Calculated properties

SSe3Zn4 (P3m1, no. 156) by hybrid DFT (HSE06) -> average volume per atom 22.4 A^3/atom